crystal	case	theory	remark	result
H/Si(111) at a coverage of one H on every top-layer Si atom	etch step (*Si)SiF3 + HCl(g) → *SiH + SiClF3(g) (HCl breaking the last Si-Si back bond), 1.15 nm² cell	RPBE//r²SCAN+rVV10	r2SCAN+rVV10 missed its lab check on barriers	ΔE‡ relative to the adsorbed reactants 1.90 eV; E_TS (relative to separated reactants) 1.94 eV; reverse barrier height measured from the adsorbed product state 2.64 eV; overall barrier height (greatest energy of any state above any preceding one, desorption steps included) 1.94 eV
amorphous SiO2 with 4.1 OH per nm²	reaction O-H* + O-Ru(EtCp)* → (O)2Ru* + EtCpH (later ligand exchange; following O-H* + Ru(EtCp)(dmpd) → O-Ru(EtCp)* + Hdmpd; the grafted Ru is bonded to one O and one OH of the surface; dmpd = 2,4-dimethylpentadienyl), 1.45 nm² cell	ωB97M-V//r²SCAN+rVV10	r2SCAN+rVV10 missed its lab check on barriers; a spin crossing wasn't calculated; may be largely strain; one patch of a glass that a learned potential made	E_a 1.25 eV; activation energy of the reverse reaction starting from the adsorbed products 0.30 eV; overall kinetic barrier for reaction and desorption (largest cumulative climb between any state and a later one) 3.93 eV